Computed values

HfF4 (amorphous), ligand transfer F* + Hacac → acac* + HF, which hands acac to a top Hf atom (originally bonded to 6 F), surface unit cell of 1.39 nm² | r²SCAN+rVV10 (remark: not checked against measurements; one site of one small amorphous model) | binding energy of the reactant on the surface before reaction (negative if bound): -1.82 eV | energy of reaction between the separated reactants and the separated products: -0.81 eV | energy of reaction from the isolated reactants to the adsorbed products, without desorption: -1.23 eV | E_des of the gaseous product: 0.42 eV | reaction energy with the surface in its lowest-energy configuration found, separated reactants to separated products: -0.92 eV
a-InGaO (In:Ga = 3:1), Ga atom (with a share of the trapped electrons; neighbours O at 1.88, 1.92 and 1.96 Å; nearest metal In at 2.78 Å; 1.61 Å from the defect) at an O vacancy (charge 0; the missing O was bonded to 2 In and 1 Ga; nearest metals Ga at 1.6 Å, In at 2.0 Å, In at 2.6 Å, In at 2.9 Å and In at 3.7 Å) | r²SCAN (remark: such values missed their lab check; a learned potential made the glass) | ⁷¹Ga quadrupole coupling constant (C_Q): -21.6 MHz | asymmetry parameter of the nuclear quadrupole interaction: 0.51
adsorbed layer of Cl atoms on Mo(321), 1.11 nm² surface supercell | rev-vdW-DF2 (remark: the surface itself rearranges; a forced packing, past saturation) | work function Φ at 14.4 nm⁻²: 5.97 eV | mean Bader charge per adsorbate at 14.4 per nm²: -0.49 e
cubic InP (No. 216), P monovacancy (V(P)), charge +2, spin 1/2, about C3v symmetry, nucleus: In with 4 P at 2.55 to 2.59 Å, 3.98 Å from the atom with the most spin, mean of 6 alike | HSE (remark: this charge is never the stable one) | ∫(ρ↑ − ρ↓) dV over the atom's Voronoi cell: 0.005 electrons | s-orbital spin population in the atom's PAW sphere: 0.001 electrons | PAW-sphere p spin population of the atom: 0.003 electrons | d contribution to the site's PAW-sphere spin magnetisation: 0.001 electrons
gas-phase electron-impact dissociative ionization NbF5(PH3) + e⁻ → F⁺ + NbF4(PH3) + 2e⁻ | B2GP-PLYP-D3(BJ)//ωB97X-D3(BJ) (remark: not checked against measurements) | Eth (thermochemical, 0 K): 22.71 eV
amorphous HfO2 with 6.7×10¹⁴ OH/cm², reaction O-[C5H13O2Si]* + Hf(OtBu)4 → O-Hf(OtBu)3* + [C5H13O2Si]OtBu* (Hf(OtBu)4 = tetrakis(tert-butoxo)hafnium) at a full inhibitor layer of trimethoxy(propyl)silane (bound by Si(nPr)(OMe)3 + H* → SiC5H13O2* + CH4O; 2.5 per nm²), 1.19 nm² surface unit cell | r²SCAN+rVV10 (remark: not checked against measurements; a higher saddle may lie on the way; an unconfirmed saddle; crowded by its periodic images; one patch of a glass that a learned potential made) | activation barrier from the adsorbed state: 3.04 eV
AlTe monolayer of the GaSe structure type on a polar single-layer α-In2Se3 substrate, 1×1 on 1×1 cells, the polar layer strained to fit, the polar layer's dipole away from GaSe-type AlTe, which lies on its sixfold side | HSE06 on r²SCAN+rVV10 geometries (remark: not checked against measurements) | valence band offset (GaSe-type AlTe's edge minus the polar layer's): 1.176 eV | valence band edge of GaSe-type AlTe relative to the vacuum below the polar layer: -4.553 eV | conduction band offset (GaSe-type AlTe's edge minus the polar layer's): 1.817 eV | conduction band edge of GaSe-type AlTe relative to the vacuum below the polar layer: -2.227 eV
Gd,Ce-codoped m-ZrO2 (P21/c), 12.5% Gd and 6.25% Ce per cation site, compensating V_O on 3.12% of O sites, relaxed lattice parameters and positions (zero stress), one Zr26Gd4Ce2O62 SQS, no configurational averaging | HSE (remark: not checked against measurements) | min(apc, bpc, cpc): 5.231 Å | pseudocubic lattice parameter bpc, with apc ≤ bpc ≤ cpc: 5.234 Å | max(apc, bpc, cpc): 5.398 Å
NH3 on TiN(111) covered by a full layer of O at the positions the next N atoms would take, non-dissociative adsorption, θ = 1.08 nm⁻² | r²SCAN+rVV10 (remark: an idealized termination) | shortest N(adsorbate)-Ti(surface) bond length: 2.21 Å | largest change in nitrogen-hydrogen bond length on adsorption: 0.002 Å
the reaction SiI2* → SiI* + I* on Si-terminated C54-TiSi2(111) precovered with 17.6 Si per nm², 1.36 nm² cell | optB88-vdW//rev-vdW-DF2 (remark: the same calculation in rev-vdW-DF2 missed its lab check on clean surfaces' barriers; the layer has a lower arrangement that the search missed; the surface itself rearranges; the layer rearranges into a lower form than its reference; the search may have missed a lower arrangement of the layer; the clean surface's value is doubtful) | transition-state energy relative to that on the clean surface, both referenced to the gas phase: -0.90 eV
regular gallium-oxygen bond near the interface of amorphous HfO2 on amorphous InGa3Zn2O8, 2.2 Å into the amorphous InGa3Zn2O8 from interface 1, total charge 0, reaction: Ga-O + NH3 → Ga-NH2 + H-O | HSE (remark: one path at one site in one model; an end point may not be fully relaxed; the end is hardly a minimum; more than one step, with one saddle converged; the products have a lower arrangement; not checked against measurements) | reverse barrier: 0.01 eV
low-density a-InGaZnO4 (ρ = 5.53 g/cm³), Ga atom (bonded to 4 O at 1.80 to 1.96 Å), non-defective cell, melt-quench realization 3 | r²SCAN (remark: such values missed their lab check; a learned potential made the glass) | ⁷¹Ga quadrupole coupling constant (C_Q): 17.6 MHz | asymmetry parameter of the nuclear quadrupole interaction: 0.72
clean (111) surface of copper, reaction Ta(NMe2)5 → Ta(NMe2)4* + NMe2* (Ta(NMe2)5 = pentakis(dimethylamido)tantalum) at a full inhibitor layer of acetylacetone (enol) (bound by Hacac → C5H7O2* + ½ H2; 2.7 per nm²), less one molecule per cell,, supercell area 1.48 nm², p_gas = 10 Pa | transition-state theory on r²SCAN+rVV10 (remark: not checked against measurements; an unconfirmed saddle; the inhibitors move aside, over an unknown barrier; with estimated vibrations) | log₁₀ of the Arrhenius prefactor for the surface reaction starting from the adsorbed state, in s⁻¹, at 250 °C: 14.1 | base-10 logarithm of the unimolecular rate constant from the adsorbed state in s⁻¹ at 250 °C: -1.9
the gas-phase reaction TiCl3(NEt2) → TiCl3(NHEt) + C2H4 | transition-state theory on ωB97M(2)//PBE0-D3(BJ) (remark: not checked against measurements) | log10 of the high-pressure-limit rate constant in s⁻¹ at 200 °C: -18.5 | log10 of the high-pressure-limit rate constant in s⁻¹ at 300 °C: -12.8 | log10 of the high-pressure-limit rate constant in s⁻¹ at 400 °C: -8.8
a-InZnO (In:Zn = 1:1), Zn atom (bonded to 5 O; 2.82 Å from the defect) at an O vacancy (charge 0; the missing O was bonded to 3 In and 1 Zn; nearest metals Zn at 1.8 Å, In at 2.0 Å, In at 2.5 Å, In at 2.7 Å and Zn at 2.8 Å) | HSE06 on r²SCAN geometries (remark: such values missed their lab check; a learned potential made the glass; the sign means little, as η is near 1) | C_Q (e²qQ/h) of ⁶⁷Zn: -15.3 MHz
amorphous In-Ga-Zn oxide (In:Ga:Zn = 4:2:3), 32 In atoms, defect-free, quenched sample 6 | LAK on r²SCAN geometries (remark: such values missed their lab check, which had only other elements; a learned potential made the glass) | mean abs(C_Q) of In-115 over all sites: 180 MHz | ⟨abs(C_Q)⟩ of ¹¹⁵In over the 3 sites with 4 In–O bonds each: 147 MHz | ⟨abs(C_Q)⟩ of ¹¹⁵In over the 19 sites with 5 In–O bonds each: 194 MHz | ⟨abs(C_Q)⟩ of ¹¹⁵In over the 10 sites with 6 In–O bonds each: 163 MHz
gaseous InMe3(py), name: trimethyl(pyridine)indium | ωB97M-V//ωB97X-D3(BJ) | C(2p) character of the hole left by vertical ionisation: 76 % | In(5p) character of the hole left by vertical ionisation: 10 % | H(1s) character of the hole left by vertical ionisation: 5 % | C(2s) character of the hole left by vertical ionisation: 5 % | hole-orbital RMS radius (vertical ionisation): 2.1 Å
gaseous SbO2, name: antimony dioxide | B2GP-PLYP-D3(BJ)//ωB97X-D3(BJ) (remark: not checked against measurements; a ground state's spin is unsure) | adiabatic ionisation energy: 10.25 eV
P42/nmc-phase ZrO2 whose cation sites are 6.25% Mg and whose O sites are 3.12% vacant, the vacancies compensating the dopant, relaxed lattice parameters and positions (zero stress), one Zr30Mg2O62 SQS, no configurational averaging | r²SCAN+rVV10 | effective coordination of Mg atoms: 5.0 | average bond length lav of Mg: 2.074 Å | effective coordination of Zr atoms: 6.7 | average bond length lav of Zr: 2.152 Å | effective coordination of O atoms: 3.4 | average bond length lav of O: 2.150 Å
thermal atomic layer deposition of rhodium from [Rh(acac)(cod)] and O3 on the Rh(111) surface, doses: 10 Pa for 2 s then 100 Pa for 10 s, with 5 s purges, acac: acetylacetonate, cod: 1,5-cyclooctadiene | a mean-field microkinetic model on r²SCAN+rVV10//rev-vdW-DF2 (worse than guessing on published processes) (remark: this model missed its lab check; depends on steps whose barriers are unknown; the model has no sink for the precursor's carbon, so any that stays limits growth; no sign that the precursor is stable; the slab's lower magnetic state isn't used) | T_max of the ALD window (temperature scan from 50 to 400 °C): 400 °C
m-ZrO2, Au substituting for Zr (Au(Zr)), most stable configuration of each charge state | DD-r²SCAN (remark: not checked against measurements) | relaxation volume ΔV_rel of the +1 charge state, Fermi energy at the valence band edge: 0.0 Å³ | relaxation volume (charge state +1, electron reservoir at the CBM): 0.3 Å³ | slope of defect formation energy vs. (001) biaxial tensile strain, charge state +1, Fermi level at VBM: 120 meV/% | rate of change of formation energy with axial tensile strain, stress applied along [100] only, charge +1, electron chemical potential at the valence band maximum: 22 meV/%
gas-phase reaction SiMe3Cl + NH3 → SiMe2Cl(NH2) + CH4 | ωB97M-V//PBE0-D3(BJ) in PySCF (remark: not checked against measurements; the barrier from the reactants' complex may be much higher) | HTS − ΣH(separated reactants) at 298 K, one step: 224.6 kJ/mol
gaseous SnF2, name: tin difluoride | binary-encounter-Bethe (BEB) theory on Hartree-Fock orbitals with an ωB97M-V threshold (remark: not checked against measurements) | total electron-impact ionization cross section at 100 eV: 5.14 Å² | total electron-impact ionization cross section at 200 eV: 4.44 Å² | total electron-impact ionization cross section at 500 eV: 2.81 Å² | total electron-impact ionization cross section at 1000 eV: 1.76 Å²
gaseous Ru(allyl)Br, name: (allyl)bromoruthenium | PBE0-D3(BJ)//ωB97X-D3(BJ) (remark: not checked against measurements) | vertical IE: 8.06 eV | vertical first electron affinity: 1.56 eV | adiabatic electron affinity: 1.68 eV | vertical detachment energy of the anion: 1.75 eV
amorphous TiO2 with 4.1×10¹⁴ OH/cm², bis(ethylcyclopentadienyl)ruthenium adsorbed on a full inhibitor layer of butylphosphonic acid (bound by BuPO3H2 + OH* → PC4H10O3* + H2O; 3.4 per nm²), supercell area 1.46 nm², p_gas = 10 Pa | transition-state theory on r²SCAN+rVV10 (remark: not checked against measurements; one patch of a glass that a learned potential made; with estimated vibrations) | log10 of the fractional coverage of physisorbed or chemisorbed intact molecules in equilibrium with the gas at 250 °C, not counting reactions: -6.6
Si-N bond breaking by HF2⁻(aq) in SiCN modeled as a Si(CH3)3-NHSiH3 cluster, associative pathway, 3 additional explicit waters, etchant concentration 1 mol/L | ωB97M-V/SMD//B3LYP-D4 (remark: this method missed its lab check) | relative Gibbs energy of the pre-reactive complex (25 °C, separated reactants as zero): 26.3 kJ/mol | free energy of the Si–F bond-forming transition state TS1 relative to the isolated reactants at 25 °C: 76.6 kJ/mol | Gibbs free energy change for forming the intermediate adduct from the separated reactants at 25 °C: 43.4 kJ/mol | G_rel of the product complex (25 °C, reference: infinitely separated reactants): -5.9 kJ/mol
N2O(ads) → N2(ads) + O(ads) on the Ru(0001) surface | rev-vdW-DF2 (remark: this method missed its lab check) | activation barrier relative to the adsorbed reactant: 0.04 eV | apparent activation energy relative to the gas-phase reactant: -1.21 eV
SrTiO3 with the perovskite structure, monoclinic Cc film, (110) orientation, biaxial strain of +3% | r²SCAN+rVV10 (remark: not checked against measurements) | Ti-site ECoN: 5.4 | max. Ti displacement from ideal site: 0.18 Å | max. O displacement from ideal site: 0.14 Å
Cu_i in amorphous TiSi2O6, charge state q = +1, arithmetic mean over cells | RPA on r²SCAN's orbitals (remark: not checked against measurements; a learned potential made the glass; from 1 of 2 cells) | change from r2SCAN in the barrier to migrate 10 Å from the lowest site: 0.02 eV
CH2NH(ads) on Co(0001) | RPBE//rev-vdW-DF2 (remark: the same calculation in rev-vdW-DF2 missed its lab check on binding energies) | adsorption free energy in the harmonic approximation at 200 °C and 10 Pa: 0.73 eV | adsorption free energy in the harmonic approximation at 300 °C and 10 Pa: 1.00 eV | adsorption free energy in the harmonic approximation at 400 °C and 10 Pa: 1.26 eV
gas-phase dissociation Mo(NtBu) → Mo + NtBu | PBE0-D3(BJ)//ωB97X-D3(BJ) (remark: not checked against measurements; a ground state's spin is unsure) | energy required to break the bond at T = 0 K: 2.97 eV
surface-bound CH3NH2 on silicon-terminated NbSi2(10-12) | r²SCAN+rVV10//rev-vdW-DF2 (remark: the same calculation in rev-vdW-DF2 missed its lab check; the surface itself rearranges) | chemisorption or physisorption energy (negative if bound): -1.27 eV | energy of formation from CH4(g), NH3(g) and H2(g): -0.12 eV